DFT results

r2SCAN+D3(BJ) predicts that a neutral H vacancy in LiH3N3C3O3Cl in R3m (28-atom cell, chemical potentials of the pure elements) (remark: doubtful: it relaxed to a cell whose proportions differ from the given one's by over 8%) has a ΔE_f of 2.94 eV.
r²SCAN predicts that YLuInSc3Pd6 in Imm2 has a volume of 18.7 Å³ per atom.
GGA-PBEsol predicts that neutral H in an interstitial position in Nb6WIr in Amm2 (32-atom simulation cell) has a DOS within ~0.4 eV of E_F of 0.632 states/eV per atom.
PBEsol+D3(BJ) predicts that Sn4Se3S2 in Cm (remark: doubtful: it includes the strain energy of another functional's geometry) has a mixing energy relative to Sn4S5 and Sn4Se5 in the I4/m structure of 7.423 meV per atom.